Calculated properties

| Compound | Functional | Remark | Result |
|---|---|---|---|
| amorphous SnO2–Ga2O3–In2O3 (71 mol% SnO2, 22.6 mol% Ga2O3, 6.5 mol% In2O3) | r2SCAN with HSE06's shift | a learned potential made the glass | RI at 633 nm 2.035 |
| amorphous Si62N20C18 (density 2.272 g/cm³) | r2SCAN with HSE06's shift | a learned potential made the glass; this method failed a lab check: refractive index | RI at 633 nm 3.023 |
| amorphous (TiO2)0.649(ZrO2)0.27(Al2O3)0.081 | r2SCAN+rVV10 | a learned potential made the glass; this method failed its lab check; its conductivities tend to be low | AF thermal conductivity at 100 K 0.502 W m-1 K-1; AF thermal conductivity at 150 K 0.748 W m-1 K-1; AF thermal conductivity at 200 K 0.931 W m-1 K-1; AF thermal conductivity at 250 K 1.06 W m-1 K-1; AF thermal conductivity at 400 K 1.28 W m-1 K-1; AF thermal conductivity at 500 K 1.35 W m-1 K-1 |
| amorphous Zr50Ta28Nb22 oxide | r2SCAN+rVV10 | a learned potential made the glass; this method failed its lab check; its conductivities tend to be low | AF thermal conductivity at 600 K 1.01 W m-1 K-1 |